The (001) surface plane of elemental potassium (Im-3m) (slab thickness = 10.4 Å) was studied in DFT (r2SCAN) (remark: doubtful), where its density of states within about 0.2 eV of the Fermi level equals 0.999 states/eV per atom.
The (10-10) surface plane of TaCr2 (P63/mmc) (slab thickness = 12.6 Å) was studied in DFT (r2SCAN) (remark: doubtful), where its density of states within about 0.2 eV of the Fermi level equals 1.042 states/eV per atom.
Within DFT (PBEsol), the (010) surface plane of MnWSi2 (Amm2) (slab thickness = 7.5 Å) (remark: doubtful) is found to have a density of states within about 0.2 eV of the Fermi level of 1.105 states/eV per atom.
A two-dimensional (2D) nanosheet of tantalum disulphide (R-3m) (1 ML) was studied in DFT (LDA), where its density of states within about 0.2 eV of the Fermi level equals 0.503 states/eV per atom.
Within DFT (PBE), the (100) surface of In2Al5 (C2/m) (8.9 Å film) (remark: doubtful) is found to have a density of states within about 0.2 eV of the Fermi level of 0.423 states/eV per atom.
Within DFT (PBEsol), LaNiSi2 (Cmcm) is found to have a density of states within about 0.2 eV of the Fermi level of 0.432 states/eV per atom.
The (10-10) surface plane of Ti3CN2 (P-3m1) (slab thickness = 7.8 Å) was studied in DFT (PBE) (remark: doubtful: the average over energy may be far from the value at the Fermi level itself, and can even change the other way), where its density of states within about 0.2 eV of the Fermi level equals 0.403 states/eV per atom.
A (110)-oriented film of PbBi (~12 Å thick ({100} of the parent cubic lattice), outermost Pb replaced by In) was studied in DFT (PBEsol) (remark: doubtful), where its density of states within about 0.2 eV of the Fermi level equals 0.404 states/eV per atom.
The (110) surface plane of CoNiSi4 (I41/amd) (slab thickness = 7.6 Å) was studied in DFT (PBEsol), where its density of states within about 0.2 eV of the Fermi level equals 0.396 states/eV per atom.
The (010) surface plane of TaWMo (Amm2) (slab thickness = 9.0 Å) was studied in DFT (PBEsol) (remark: doubtful: the k-mesh, or the interpolation on it, may be too coarse), where its density of states within about 0.2 eV of the Fermi level equals 0.689 states/eV per atom.
Within DFT (PBEsol), Hf2Zr2AuCu (C2/m) is found to have a density of states within about 0.2 eV of the Fermi level of 0.555 states/eV per atom.
The (100) surface plane of TaTiSi2 (Cmmm) (slab thickness = 5.4 Å) was studied in PW91 (remark: doubtful), where its density of states within about 0.2 eV of the Fermi level equals 0.887 states/eV per atom.